{"compound": "VW2N3", "space_group": "R32", "method": "LDA", "heat of formation [eV atom⁻¹]": -1.19}
{"compound": "MgCdZnS3", "space_group": "R3m", "method": "PET-OMAD-S (machine-learned potential)", "heat of formation [eV atom⁻¹]": -0.94}
{"compound": "K3TaS4", "space_group": "I-43m", "method": "HSE06", "heat of formation [eV atom⁻¹]": -1.36}
{"compound": "YScAgIn", "space_group": "F-43m", "method": "HSE06", "remark": "doubtful: it includes the strain energy of another functional's geometry", "heat of formation [eV atom⁻¹]": -0.47}
{"compound": "In2OTe2", "space_group": "I41md", "method": "r²SCAN", "heat of formation [eV atom⁻¹]": -0.61}
{"compound": "Sc2AlN3", "space_group": "Pmmn", "method": "LDA", "heat of formation [eV atom⁻¹]": -2.06}
{"compound": "AuSnAs", "space_group": "P3m1", "method": "r²SCAN+rVV10", "heat of formation [eV atom⁻¹]": -0.02}
{"compound": "Pt9Al2Ga", "space_group": "P-3m1", "method": "SCAN+rVV10", "heat of formation [eV atom⁻¹]": -0.75}